First-principles data

With r2SCAN meta-GGA, we obtain for MnNiAl2 in P4/mmm (remark: doubtful: it includes the strain energy of another functional's geometry) a formation energy per atom of -0.42 eV atom⁻¹.
With r2SCAN meta-GGA, we obtain for TaSbO₅ in Pmc2₁ a formation energy per atom of -2.26 eV atom⁻¹.
Calculations on YMnO3 in R3 with DFT (PBE) (remark: not the ground state) yield a formation energy per atom of -2.61 eV atom⁻¹.
With MACE-MPA-0 (machine-learned potential), we obtain for In₅Al₂Sb₇ in R3m a formation energy per atom of -0.12 eV atom⁻¹.
Calculations on InGa₂ScN₄ in P4̄2m with DFT-LDA yield a formation energy per atom of -0.89 eV atom⁻¹.
With MACE-MPA-0 (machine-learned potential), we obtain for Hf2ZrSiO8 in Amm2 a formation energy per atom of -3.24 eV atom⁻¹.
Calculations on TaMnP in P4/nmm with AM05 (remark: doubtful: it includes the strain energy of another functional's geometry) yield a formation energy per atom of -0.80 eV atom⁻¹.
Measurements on HfCl4 (P2/c) find a formation enthalpy of -991 kJ/mol. Calculations on HfCl4 in P2/c with r2SCAN meta-GGA (remark: doubtful: it includes the strain energy of another functional's geometry) yield a formation energy per atom of -2.11 eV atom⁻¹.